crystal	symmetry	functional	result
GaScNa2Cs4F12	R-3m, rhombohedral	HSE06	calculated least direct gap 8.93 eV; calculated band gap with spin-orbit coupling 8.91 eV
In4CuIr	P4/mmm, tetragonal	r2SCAN	absorption of a small sphere in water (400 to 700 nm) 19 μm²/μm³; absorption of a small sphere in water (700 to 1350 nm) 3.7 μm²/μm³
PdMnS4	Imma, orthorhombic	r²SCAN shifted to the HSE06 gap	refractive index at long wavelengths 3.90; electronic permittivity 15.2; refractive index at 589 nm 4.55; birefringence at long wavelengths 0.052; birefringence at 589 nm 0.033; onset of direct absorption at 1 per μm 1.20 eV
Pt2PdAgO6	Cmmm, orthorhombic	r2SCAN	absorption of a small sphere in water (400 to 700 nm) 10 μm²/μm³; absorption of a small sphere in water (700 to 1350 nm) 2.2 μm²/μm³